Computed values

Formula & System & Functional & Remark & Result \\
\hline
SiO$_2$ (amorphous, 4.1 surface F per nm²) & C atom (bonded to H, 2 C and Hf; one of 8 alike) of intact adsorbed Hf(MeCp)2Me(OMe), surface coverage 0.69 nm⁻² & r2SCAN+rVV10 & one small patch, and a learned potential made the glass; the surface is metastable, as it has a lower form; partly dissociated, with a bond stretched by over 18% & carbon–hydrogen bond length 1.08 angstrom; shortest C–C bond 1.41 angstrom; maximum bond distance r$_{max}$(C–C) 1.42 angstrom; carbon–hafnium bond length 2.47 angstrom; Δz above the uppermost heavy atom of the adsorbate-free surface 2.6 angstrom \\
0.25 ML O(hcp)/Ru(0001)-(2×2) & C atom (bonded to 3 H and C; one of 2 alike) of intact adsorbed SiH3(NEt2), surface coverage 0.99 nm⁻² & r2SCAN+rVV10 & at best metastable, as a reacted form is lower & carbon–hydrogen bond length 1.09 angstrom; C–C bond length 1.53 angstrom; Δz above the uppermost heavy atom of the adsorbate-free surface 2.9 angstrom \\
adsorbate-free Pd(111) & C atom (bonded to H and 2 O) of intact adsorbed HCOOH, surface coverage 0.95 nm⁻² & r2SCAN+rVV10 & - & carbon–hydrogen bond length 1.10 angstrom; length of the shortest carbon–oxygen bond 1.22 angstrom; length of the longest carbon–oxygen bond 1.30 angstrom; Δz above the uppermost heavy atom of the adsorbate-free surface 3.1 angstrom \\
hydroxylated wurtzite ZnO(0001) surface with 5.6 OH per nm² in bridge sites & C atom (in CH3Ga; bonded to 3 H and Ga) of the adsorbed product of the step O-H* + O-GaMe2* → (O)2GaMe* + CH4 (earlier: GaMe3 binds at O-H and loses Me as CH4), surface coverage 0.92 nm⁻² & r2SCAN+rVV10 & the slab has an unscreened polarization field; the product may have lower forms & carbon–hydrogen bond length 1.09 angstrom; carbon–gallium bond length 1.95 angstrom; Δz above the uppermost heavy atom of the adsorbate-free surface 3.0 angstrom \\
adsorbate-free Al(111) & C atom (in C5H5; bonded to H and 2 C; one of 4 alike) of the adsorbed product of the step RuCp2 → Ru(C5H5)* + C5H5*, surface coverage 0.91 nm⁻² & r2SCAN+rVV10 & the product may have lower forms & carbon–hydrogen bond length 1.08 angstrom; shortest C–C bond 1.40 angstrom; maximum bond distance r$_{max}$(C–C) 1.43 angstrom; Δz above the uppermost heavy atom of the adsorbate-free surface 2.7 angstrom \\
adsorbate-free Cu(111) & C atom (in C11H10Co2O5; bonded to H, C and 2 Co) of the adsorbed product of the step CCTBA → CO* + C11H10Co2O5* (CCTBA dissociates at its Co-C bond), surface coverage 1.14 nm⁻² & r2SCAN+rVV10 & the product may have lower forms & carbon–hydrogen bond length 1.08 angstrom; C–C bond length 1.33 angstrom; length of the shortest carbon–cobalt bond 1.91 angstrom; length of the longest carbon–cobalt bond 2.02 angstrom; Δz above the uppermost heavy atom of the adsorbate-free surface 3.4 angstrom \\
clean TiN(100) slab & C atom (in CH3Cl2Si; bonded to 3 H and Si) of reacted SiMeCl3 (split into CH3Cl2Si (on Ti) and Cl (on Ti)), surface coverage 0.86 nm⁻² & r2SCAN+rVV10 & other products may be lower & carbon–hydrogen bond length 1.09 angstrom; carbon–silicon bond length 1.87 angstrom; Δz above the uppermost heavy atom of the adsorbate-free surface 4.2 angstrom \\
bare C54-TiSi2(001) & C atom (bonded to H, N and 2 C; one of 2 alike) of intact adsorbed SiH3(NiPr2), coverage 0.64 per nm² & r2SCAN+rVV10 & the thin slab distorts; the surface is metastable, as it has a lower form; a bond of the surface opens & carbon–hydrogen bond length 1.10 angstrom; carbon–nitrogen bond length 1.48 angstrom; C–C bond length 1.53 angstrom; Δz above the uppermost heavy atom of the adsorbate-free surface 4.4 angstrom \\